With LAK on r2SCAN geometries, we obtain for an In atom (neighbours O at 2.06, 2.11, 2.16, 2.25 and 2.32 Å; H at 1.89 Å; nearest metal In at 3.26 Å; 1.89 Å from the defect) at interstitial H (charge -1; as H on metal; nearest metals In at 1.9 Å, In at 2.0 Å, Ga at 3.0 Å, In at 3.1 Å and In at 3.4 Å) in non-crystalline In-Ga oxide of metal composition In:Ga = 3:1 (remark: such values missed their lab check, which had only other elements; a learned potential made the glass; usually not the lowest form at this charge; includes a lasting rearrangement of the glass) a ¹¹⁵In quadrupolar coupling constant C_Q of 185 MHz and a η (EFG) of 0.45.
Calculations on the surface of amorphous InGaZnO₄, initially clean, with HBr adsorbed at an areal density of 12.0 nm⁻² (in-plane supercell area: 1.16 nm2) with r2SCAN+rVV10 (remark: a rebuilt layer, which a real surface needn't reach; from a provisional projection; one patch of a glass that a learned potential made) yield an initial-state average ICOHP of the back bonds to O left unbroken, for surface In that gains 1 added Br neighbors of -4.60 eV and an average In-O back-bond ICOHP after surface modification (unbroken bonds, surface In with 1 added Br) of -4.66 eV.
Calculations on one additional O atom incorporated in an amorphous MoN matrix (in one cell, at the highest saddle of the easiest endless path, with nearby atoms Mo 1.99, Mo 2.11, Mo 2.12, Mo 2.17 Å away, without zero-point energy) with r²SCAN (remark: not checked against measurements; a most stable site has a host atom moved to another place, and a lower one may have been missed; an unconverged hop may be higher; for H in metallic glasses such barriers are mostly above the measured ones; a learned potential made the glass) yield a diffusion activation energy of 2.55 eV.
Calculations on an O atom (bonded to 4 Ga at 1.93 to 2.30 Å) in Ga₂O₃ in the amorphous state (pristine structure from quench run 1) with LAK on r2SCAN geometries (remark: such values missed their lab check; a learned potential made the glass) yield an electric quadrupole coupling constant C_Q of the O-17 nucleus of -3.92 MHz.
With binary-encounter-Bethe (BEB) theory on Hartree-Fock orbitals with an ωB97M-V threshold, we obtain for gaseous Al(CF3)2 (name: bis(trifluoromethyl)aluminium) (remark: not checked against measurements) a 10 eV total electron ionisation (EI) cross-section of 0.105 Å², a 12 eV total electron ionisation (EI) cross-section of 0.320 Å², a 15 eV total electron ionisation (EI) cross-section of 0.701 Å², a 20 eV total electron ionisation (EI) cross-section of 1.68 Å², a 30 eV total electron ionisation (EI) cross-section of 4.77 Å² and a 50 eV total electron ionisation (EI) cross-section of 8.42 Å².
With transition-state theory on ωB97M-V//r2SCAN+rVV10, we obtain for the reaction MoF6 → MoF5* + F* on amorphous Al₂O₃ with a surface F density of 7.2 nm⁻² (surface cell area 1.11 nm², p = 10 Pa) (remark: r2SCAN+rVV10 missed its lab check on sticking probabilities; a lower, reacted state exists; one patch of a glass that a learned potential made; the slab has a lower form) a log10 of the rate constant of the reverse reaction in s⁻¹ at 250 °C of 11.6.
With HISS, we obtain for oxygen vacancy near the a-ZrO₂/a-SiO₂ interface (2.7 Å into the amorphous ZrO2 from interface 1, total charge +1, reaction: H in the O vacancy → the vacancy + H on a nearby anion) (remark: one path at one site in one model; the products have a lower arrangement; not checked against measurements) an activation energy of the reverse reaction of 0.37 eV and a reaction energy (negative = exothermic) of 2.67 eV.
Calculations on anti-ThCr2Si2-type La₂BiO₂ (r2SCAN-optimized geometry) with r²SCAN yield a ρλ along the a axis at constant λ of 19.1 ×10⁻¹⁶ Ω m², a ρλ along the c axis at constant λ of 17900 ×10⁻¹⁶ Ω m² and a ρ×λ figure of merit (constant mean free path, from the isotropic average of the conductivity tensor) of 28.7 ×10⁻¹⁶ Ω m².
Calculations on the reaction O-H* + Ru(tmm)(CO)3 → O-Ru(CO)3(tmm·H)* (Ru(tmm)(CO)3 = tricarbonyl(trimethylenemethane)ruthenium) at a full inhibitor layer of aniline (bound by aniline + OH* → C6H6N* + H2O; 3.9 per nm²), less one molecule per cell, on amorphous Ta2O5 with 4.7 OH per nm² (1.27 nm² cell, gas at 10 Pa) with transition-state theory on optB88-vdW//r2SCAN+rVV10 (remark: not checked against measurements; one patch of a glass that a learned potential made; the slab has a lower form; with estimated vibrations) yield an Arrhenius activation energy referenced to the adsorbed state at 250 °C of 1.10 eV, a lg(k/s⁻¹) for the reaction starting from the adsorbed state, 250 °C of 1.7, a log10 of the rate constant of the reverse reaction in s⁻¹ at 250 °C of 2.7 and a log10 of the forward turnover frequency in s⁻¹ at 250 °C, neglecting the reverse reaction of -5.4.
With r2SCAN-D4//ωB97X-D3(BJ), we obtain for the reaction InH(OH)₂(g) + e⁻ → In(OH)₂(g) + H⁻(g) (remark: not checked against measurements) a 0 K thermochemical limit for the reaction of 2.06 eV.
Calculations on an MFM capacitor at V = 0 (film: Pca21 ZrO₂ (001), both electrodes: TiN (111) with Ti termination) (8 cation planes thick, rock-salt TiN strained to fit the film, abrupt single-domain model, polarization counted from cubic fluorite, at the interface that the polarization points toward) with r2SCAN+rVV10 (remark: not checked against measurements; the film reconstructed here) yield a distance between the film's outermost cation plane and the first electrode plane of 2.60 Å, a buckling of the interfacial electrode plane of 0.28 Å, an electrode Bader charge (half nearest the interface) of 5.74 e/nm², an average Bader charge per O atom in the film's outermost O layer of -1.42 e and a signed distance from the film's outermost cation plane to its outermost oxygen atom (outward positive) of 1.52 Å.
With r2SCAN ΔSCF on r2SCAN+rVV10 geometries, we obtain for a Mo atom (in Cl2MoO; bonded to O and 2 Cl, and to 2 Co of the surface) of reacted MoOCl4 (split into Cl2MoO (on Co) and 2 × Cl (on Co)) on bare (0001)-oriented cobalt surface (θ = 1.19 nm⁻²) (remark: its lab check passed, but had no case like this; its calibration, in a metal, may not carry over; other products may be lower; about the mean of a spin-split line; less sure for a transition metal in a compound) a binding energy of the Mo 3d5/2 photoemission line (zero at the Fermi level, calibrated using one measured line) of 228.84 eV.
Calculations on the band of the Si-O stretch of OH bonded to Si (mixed with the motion of the slab's own bonds; one mode per cell) at the reacting site before the step O-H* + HfCl4 → O-HfCl3* + HCl on dried amorphous SiO₂ surface exposing strained silicon atoms and bearing 1.4 free OH groups per square nanometer (slab model with a cell area of 1.5 nm²) with rev-vdW-DF2 (remark: not checked against measurements; one small patch, and a learned potential made the glass) yield an infrared band strength per cell for out-of-plane polarisation of 13 km/mol.
With transition-state theory with Eckart tunneling on PW6B95-D3(BJ)//ωB97X-D3(BJ), we obtain for the gas-phase silylation ScCp3 + SiH4 → Sc(SiH3)Cp2 + CpH (remark: not checked against measurements) a log10 of the bimolecular rate constant in cm³/(molecule·s) at 100 °C (high-pressure limit) of -27.6, a log10 of the bimolecular rate constant in cm³/(molecule·s) at 200 °C (high-pressure limit) of -24.5, a log10 of the bimolecular rate constant in cm³/(molecule·s) at 300 °C (high-pressure limit) of -22.5 and a log10 of the bimolecular rate constant in cm³/(molecule·s) at 400 °C (high-pressure limit) of -21.0.
With HSE06 at r2SCAN's lattice, we obtain for C on O's site next to C on O's site in HfZrO4 in Pc (polar orthorhombic phase, Hf and Zr in alternate (001) planes, charge -2, at a 4-fold site of O and a 3-fold site of O, C1 symmetry) a length of the defect's C-C bond of 1.512 Å.
With PBE0-D3(BJ)//ωB97X-D3(BJ), we obtain for the gas-phase dissociative ionization e⁻ + ZrCl2(OH) → ZrCl2 + OH⁺ + 2 e⁻ (remark: not checked against measurements) a 0 K thermochemical limit for the reaction of 18.50 eV.